{"formula": "Nb2Ir9Cu", "sg": "P4/mmm", "xc": "r²SCAN", "volume [Å³ per atom]": 14.5}
{"formula": "Y9Mg5Pt4", "sg": "P4/mmm", "xc": "r²SCAN", "bulk modulus [GPa]": 59}
{"formula": "Ca3ZnIn", "sg": "Cmcm", "xc": "r²SCAN", "states at the Fermi level [per eV per atom]": 0.58}
{"formula": "Li3Cr2PuS6", "sg": "C2/m", "xc": "HSE", "theoretical least direct gap [eV]": 1.88}
{"formula": "Sn5AsSe4", "sg": "I4/m", "xc": "r²SCAN+rVV10", "elastic constant (C16) [GPa]": 20.0}
{"formula": "YAuZn4", "sg": "Cmcm", "xc": "r²SCAN", "permittivity at 633 nm (ε1)": -13, "permittivity at 633 nm (ε2)": 14}
{"formula": "YNiP", "sg": "P-6m2", "xc": "r²SCAN", "interband ε2 (0.5 eV)": 39, "interband ε2 (0.75 eV)": 13, "interband ε2 (1 eV)": 20, "interband ε2 (1.25 eV)": 13, "interband ε2 (1.5 eV)": 13, "interband ε2 (2 eV)": 10}
{"formula": "cubic zinc peroxide", "xc": "r²SCAN", "electrons per atom (filled shells, Zn 3d)": 9.9, "band centre from the valence band top (filled shells, Zn 3d) [eV]": -5.28, "electrons per atom (filled shells, O 2p)": 4.6, "band centre from the valence band top (filled shells, O 2p) [eV]": -4.60}